Crystal; System; Functional; Remark; Result
clean anatase TiO2 (101) slab; ligand transfer O* + SF4 → O-SF3* + F*, which hands F to a top Ti atom (originally bonded to 5 O), 1.55 nm² surface cell; rev-vdW-DF2//r2SCAN+rVV10; "not checked against measurements; a ligand has nearly transferred in the adsorbed state"; adsorption energy before reaction (negative if bound) -0.90 eV
monoclinic HfO2(-111) slab with a hydroxylated surface, OH densities 2.3 per nm² (terminal) and 2.3 per nm² (bridging); etch step *Hf + *OH + HCl(g) → *Hf-Cl + H2O(g) (HCl turning OH into H2O), 1.31 nm² surface cell; r2SCAN+rVV10; not checked against measurements; "adsorption energy before reaction (negative if bound) -0.61 eV; reaction energy (from the separated reactants to the separated products, at the best site found) -0.46 eV"
β-phase Si3N4(0001) with surface group densities of 6.0 nm⁻² (NH2) and 6.0 nm⁻² (NH); "reaction N-Hf(NMe2)3* + NH3 → N-Hf(NH2)(NMe2)2* + HNMe2 (co-reactant's ligand exchange; following N-H* + Hf(NMe2)4 → N-Hf(NMe2)3* + HNMe2; the grafted Hf is bonded to one NH and one NH2 of the surface), 1.50 nm² surface cell"; ωB97M-V//r2SCAN+rVV10; not checked against measurements; "adsorption energy before reaction (negative if bound) -0.68 eV; reaction energy (from the separated reactants to the separated products) 0.19 eV; reaction energy (from the separated reactants to the separated products, at the best site found) -0.04 eV; reaction energy (from the separated reactants to the adsorbed products, before desorption) -0.16 eV; desorption energy of the gaseous product 0.35 eV"
hydroxylated α-cristobalite SiO2(101) with 4.9 single silanols per nm²; "reaction O-SiMe2(NMe2)* + NH2 → O-SiMe(NMe2)(CH2)* + NH3 (hydrogen abstraction by a radical; following O-H* + SiMe2(NMe2)2 → O-SiMe2(NMe2)* + HNMe2; the grafted Si is bonded to one O of the surface), 1.63 nm² surface cell"; ωB97M-V//r2SCAN+rVV10; not checked against measurements; "adsorption energy before reaction (negative if bound) -0.21 eV; reaction energy (from the separated reactants to the separated products) -0.27 eV; reaction energy (from the separated reactants to the adsorbed products, before desorption) -0.40 eV; desorption energy of the gaseous product 0.13 eV"
Si(100)-(2×1), with one H on each dimer atom; etch step (*Si)2(*SiH)Si(CH3) + HF(g) → (*Si)2SiF(CH3) + *SiH2 (HF breaking the Si-Si dimer bond), 1.18 nm² cell; r2SCAN+rVV10; not checked against measurements; "adsorption energy before reaction (negative if bound) -0.20 eV; reaction energy (from the separated reactants to the product) -1.20 eV"
pristine amorphous InGaZnO4; reaction NH3 → NH2* + H* (dissociative adsorption), 1.16 nm² supercell; rev-vdW-DF2//r2SCAN+rVV10; "not checked against measurements; one patch of a glass that a learned potential made"; "adsorption energy before reaction (negative if bound) -1.51 eV; reaction energy (from the separated reactants to the product) -1.23 eV; reaction energy (from the separated reactants to the product, at the best site found) -1.47 eV"
bilayer-stepped 4H-SiC(0001):H surface; "reaction SiH2Cl2(g) + H* → SiH2Cl* + HCl(g) (exchange with a surface group; the two bonds swap partners) at a surface C atom at a step's edge, 2.62 nm² surface cell"; HSE06-D3(BJ)//r2SCAN+rVV10; not checked against measurements; "adsorption energy before reaction (negative if bound) -0.45 eV; reaction energy (from the separated reactants to the separated products) 0.94 eV; reaction energy (from the separated reactants to the adsorbed products, before desorption) 0.72 eV; desorption energy of the gaseous product 0.22 eV"
Ge(100) (2×1) surface with two H per dimer, one on each dimer atom; reaction Ge-H* + SiCl4 → Ge-SiCl3* + HCl (ligand exchange on a hydrogen-ended surface), 1.28 nm² surface cell; ωB97M-V//r2SCAN+rVV10 with a CCSD(T) cluster correction; not checked against measurements; "adsorption energy before reaction (negative if bound) -0.43 eV; reaction energy (from the separated reactants to the separated products) 0.18 eV; reaction energy (from the separated reactants to the adsorbed products, before desorption) 0.01 eV; desorption energy of the gaseous product 0.16 eV"
Si0.5Ge0.5(100)-(2×1), with one H on each dimer atom; "etch step (*Ge)2Ge(OH)2 + H2O(g) → (*Ge)Ge(OH)3 + *GeH (H2O breaking the Ge-Ge back bond; once the site has reacted with 1 H2O), 1.22 nm² surface cell"; RPBE//r2SCAN+rVV10; "not checked against measurements; one random arrangement of the alloy"; "adsorption energy before reaction (negative if bound) -0.19 eV; reaction energy (from the separated reactants to the product) 0.61 eV"
clean Si(001)-2×1 with a single P atom at the nearest non-bonded equivalent surface site; reaction PH3(g) → PH2* + H* (dissociative adsorption) at the two atoms of one dimer (bare Si and bare Si), 2.36 nm² surface cell; r2SCAN+rVV10; "not checked against measurements; the adsorbed state is at another site"; adsorption energy before reaction (negative if bound) -1.31 eV
clean wurtzite ZnO(10-10) surface; etch step CH3Cl(g) → CH3 (on 1 O) + Cl (on 2 Zn) (CH3Cl breaking its C-Cl bond), 1.34 nm² surface cell; HSE06-D3(BJ)//r2SCAN+rVV10; not checked against measurements; "adsorption energy before reaction (negative if bound) -0.74 eV; reaction energy (from the separated reactants to the product) -1.59 eV"
5-coordinate surface site on α-AlF3(01-12); ligand transfer F* + HCOOH → HCOO* + HF, which hands HCOO to a top Al atom (originally bonded to 5 F), 1.92 nm² surface cell; RPBE//r2SCAN+rVV10; not checked against measurements; "adsorption energy before reaction (negative if bound) -1.16 eV; reaction energy (from the separated reactants to the separated products) -0.49 eV; reaction energy (from the separated reactants to the adsorbed products, before desorption) -0.82 eV; desorption energy of the gaseous product 0.34 eV"
AlN(0001), with three F for every four top Al atoms; etch step *AlF + HF(g) → *AlF-F + H (on 1 N) (HF splitting its H-F bond), reactant geometry around one N of the site: r(N-Al) = 1.91, 1.91, 1.91, 1.91 Å, in-plane cell area 1.00 nm²; HSE06-D3(BJ)//r2SCAN+rVV10; "not checked against measurements; the polar slab has an unscreened field"; "adsorption energy before reaction (negative if bound) -1.39 eV; reaction energy (from the separated reactants to the product) -0.91 eV"
clean (2×1)-reconstructed Ge0.875Sn0.125(001) under −1.9% epitaxial strain, matched to Ge; reaction PH3(g) → PH2* + H* (dissociative adsorption) at the two atoms of one dimer (bare Ge and bare Ge), 2.56 nm² surface cell; HSE06-D3(BJ)//r2SCAN+rVV10; "not checked against measurements; one random arrangement of the alloy"; "adsorption energy before reaction (negative if bound) -1.11 eV; reaction energy (from the separated reactants to the product) -1.56 eV"
amorphous Al2O3 surface with an F coverage of 7.2 nm⁻²; ligand transfer F* + SiCl3(CH3) → Cl* + SiFCl2(CH3), which hands Cl to a top Al atom (originally bonded to 2 O and 2 F), 1.11 nm² surface cell; HSE06-D3(BJ)//r2SCAN+rVV10; "not checked against measurements; one patch of a glass that a learned potential made; the surface is metastable, as it has a lower form"; "adsorption energy before reaction (negative if bound) -0.81 eV; reaction energy (from the separated reactants to the separated products) -0.29 eV; reaction energy (from the separated reactants to the adsorbed products, before desorption) -0.85 eV; desorption energy of the gaseous product 0.55 eV"
β-Ga2O3 (010), clean surface; ligand transfer O* + Hacac → O-H* + acac*, which hands acac to a top Ga atom (originally bonded to 3 O), 1.37 nm² surface cell; ωB97M-V//r2SCAN+rVV10; "not checked against measurements; the surface is metastable, as it has a lower form"; "adsorption energy before reaction (negative if bound) -2.01 eV; reaction energy (from the separated reactants to the product) -3.40 eV"
clean GaN(000-1)-2×2 with Ga adatoms; "reaction AlCl3(g) → AlCl2* + Cl* (dissociative adsorption; AlCl2 goes to the N rest atom and Cl to the Ga adatom) at an adatom and the nearest rest atom (bare Ga and bare N), 1.05 nm² cell"; RPBE//r2SCAN+rVV10; not checked against measurements; "adsorption energy before reaction (negative if bound) -2.97 eV; reaction energy (from the separated reactants to the product) -3.59 eV"
H-terminated GaN(0001) apart from the reaction site; "reaction NH3(g) + CH3* → NH2* + CH4(g) (exchange with a surface group; the molecule's H atom bonds to the surface group's C atom, and the rest of the molecule stays on the surface) at a surface Sc atom next to Ga, H adatoms at 0.75 per surface atom, one of them on an adjacent Ga, 1.05 nm² cell"; RPBE//r2SCAN+rVV10; not checked against measurements; "adsorption energy before reaction (negative if bound) -1.23 eV; reaction energy (from the separated reactants to the separated products) -2.03 eV; reaction energy (from the separated reactants to the adsorbed products, before desorption) -1.87 eV; desorption energy of the gaseous product -0.17 eV"
(01-12)-oriented InF3 surface; ligand transfer F* + BCl3 → Cl* + BFCl2, which hands Cl to a top In atom (originally bonded to 6 F), 1.17 nm² surface cell; RPBE//r2SCAN+rVV10; not checked against measurements; "adsorption energy before reaction (negative if bound) -0.26 eV; reaction energy (from the separated reactants to the separated products) -0.75 eV; reaction energy (from the separated reactants to the adsorbed products, before desorption) -0.53 eV; desorption energy of the gaseous product -0.23 eV"